DD-RSH-CAM gives Bi on Mg's site in MgO (space group Fm-3m) (remark: a charge may not be stable) an emission width at 300 K (electron capture at charge +2) of 0.84 eV.

transition-state theory on optB88-vdW//r²SCAN+rVV10 gives the reaction HfCl4 → HfCl3* + Cl* at a full inhibitor layer of butanethiol (bound by BuSH + OH* → C4H9S* + H2O; 3.3 per nm²), less one molecule per cell, on amorphous HfO2 surface with an OH density of 6.7 nm⁻² (1.19 nm² cell, gas at 10 Pa) (remark: not checked against measurements; one patch of a glass that a learned potential made; with estimated vibrations) a log10 of the rate constant of the reaction from the adsorbed state in s⁻¹ (250 °C) of 1.9.

DFT-r2SCAN gives N on O's site in amorphous In-Zn oxide (In:Zn = 2:1) (at an O site originally bonded to In at 2.04 Å, In at 2.05 Å, In at 2.11 Å, Fermi level at the conduction band minimum, against ½N2 and ½O2) (remark: a learned potential made the glass; not checked against measurements, and a related check on crystals missed; a single hole may be bound too weakly; one site in one model) a formation energy (charge 0) of 4.73 eV.

DFT-PBEsol gives migration of the nitrogen interstitial in molybdenum (path: the lowest for long-range travel) (remark: this method missed its lab check) a lowest principal value of the saddle's elastic dipole less the ground state's orientation average (positive if it expands the crystal) of -2.2 eV, a middle principal value of the saddle's elastic dipole less the ground state's orientation average (positive if it expands the crystal) of 5.0 eV and a highest principal value of the saddle's elastic dipole less the ground state's orientation average (positive if it expands the crystal) of 5.0 eV.

rev-vdW-DF2 gives the reaction MoO2Cl2* + SiCl3* → MoO2Cl* + SiCl4* on Si-terminated hexagonal MoSi2(10-11) (remark: this method puts whole depositions too far uphill) a reaction energy (each species adsorbed separately) of 0.31 eV.

PBEsol ΔSCF on r²SCAN+rVV10 geometries gives an O atom (in a molecule with no bond to the surface; bonded to C and Si; one of 3 alike) of intact adsorbed (3-aminopropyl)triethoxysilane on amorphous SiO2 with 4.1 Si-CH3 groups/nm² (coverage 0.69 per nm²) (remark: not checked against measurements; one small patch, and a learned potential made the glass) a core-level O 1s binding-energy shift (relative to O bonded to C and Si in gaseous APTES) of -0.35 eV.

DFT-r2SCAN predicts that an O atom (bonded to 1 In and 2 Ga at 1.84 to 2.17 Å) in amorphous indium gallium oxide with an atomic In:Ga ratio of 1:1 (defect-free, quenched sample 1) (remark: such values missed their lab check; a learned potential made the glass) has a quadrupole coupling C_Q of ¹⁷O of 4.69 MHz and a field-gradient asymmetry η of 0.80.

r²SCAN+rVV10 gives WCl6 on (1×1)-H/Ru(0001), H at fcc sites (coverage 0.99 per nm², intact) a deformation energy of the surface of 0.02 eV, a deformation energy of the adsorbate of 0.02 eV, an interaction energy of the deformed adsorbate and surface of -0.83 eV and a nonlocal dispersion term of the adsorption energy of -0.51 eV.

DFT-r2SCAN predicts that the (021) twin boundary of MnP-structured NiSi has a radius of the largest interstitial hole, to the nearest nucleus of 2.06 Å.

r²SCAN+rVV10 predicts that the reaction GaCH3* → Ga* + CH3* (decomposition of an adsorbed fragment; the group's CH3 moves to a surface Si atom that is two bonds from its site) bridging the two atoms of one dimer (Si and Si) on clean Si(001)-(2×1) apart from the reaction site (2.36 nm² cell) (remark: the surface rearranged as it relaxed) has a zero-point correction to the activation barrier (from the start of the path) of -0.05 eV.

DFT-HSE06 gives monoclinic (P21/c) ZrO2 with Al on 3.12% of the cation sites and Ta on 3.12% of the cation sites (stress-free, one quasi-random Zr30AlTaO64 cell) (remark: not checked against measurements) a calculated band gap (counting any defect levels) of 5.17 eV.

PBE0-D3(BJ)//ωB97X-D3(BJ) gives the electron-attachment-induced fragmentation of vapor-phase MoO2ClI into MoO2I⁻ and neutral Cl (remark: not checked against measurements) a thermochemical threshold energy at 0 K of 1.54 eV.

TASK on r²SCAN geometries gives GaN (P63mc) with Si on 6.25% of the Ga sites (2.7×10²¹ cm⁻³) (periodic array of neutral dopants, at the undoped r2SCAN lattice, no spin-orbit coupling) (remark: not checked against measurements) a dopant scattering potential for electrons (rms matrix element times cell volume, between states 0.61 Å⁻¹ apart and 1.21 eV from the band edge) of 37 eV Å³.

DFT-r2SCAN predicts that an In atom (bonded to 5 O; 2.88 Å from the defect) at an O vacancy (charge +2; the missing O was bonded to 3 In; nearest metals In at 2.4 Å, In at 2.6 Å, In at 2.9 Å, Zn at 3.1 Å and In at 4.0 Å) in low-density amorphous InGaZnO4 (4.75 g/cm³) (remark: not checked against measurements; a learned potential made the glass; without the cell's charged background, about 0.2 eV higher per unit of positive charge; with the core hole its sign may differ) has an initial-state In 1s binding-energy shift (relative to its element's mean in the defect-free film) of 0.40 eV and an initial-state In 1s binding-energy shift (relative to the same atom without the defect) of 0.38 eV.

DFT-PBEsol predicts that randomly placed interstitial O atoms in CuAl2 (space group I4/mcm) (11.9 per 100 lattice sites) (remark: a cell changed shape, which a film might not allow) has a root-mean-square displacement of the atoms from their lattice sites of 0.10 Å, a largest principal strain against the perfect crystal at equal volume (in any cell, uncertain by up to 2 points) of 3.6 % and a mean number of Al neighbors of an interstitial of 4.

r²SCAN + SOC gives NiAs-type IrSn (space group P63/mmc) (r2SCAN structure) a ballistic conductance per area (across the (0001) plane) of 0.579 ×10¹⁵ S/m², a ballistic conductance per area (across the (10-10) plane) of 0.720 ×10¹⁵ S/m², a ballistic conductance per area (across the (11-20) plane) of 0.705 ×10¹⁵ S/m² and a ballistic conductance per area (across the (10-11) plane) of 0.672 ×10¹⁵ S/m².